Computed values

| compound | case | method | remark | result |
|---|---|---|---|---|
| substitutional Rh on the Ti site 4.5 Å below the Si-terminated C49-TiSi2(021) surface | setting with a < c < b | rev-vdW-DF2 | the real surface would probably be partly covered by its own adatoms | height of Rh above the clean surface's top atoms -4.41 Å; displacement of Rh from the lattice site 0.30 Å; distance from Rh to the nearest Si 2.46 Å; Bader charge of Rh -0.81 e; largest displacement of a host atom 0.09 Å |
| Al-terminated Al3Ti(110) slab with one Rh atom substituted for Al in its uppermost atomic plane | - | rev-vdW-DF2 | - | height of Rh above the clean surface's top atoms -0.17 Å; displacement of Rh from the lattice site 0.17 Å; distance from Rh to the nearest Al 2.47 Å; distance from Rh to the nearest Ti 2.72 Å; Bader charge of Rh -2.03 e; largest displacement of a host atom 0.11 Å |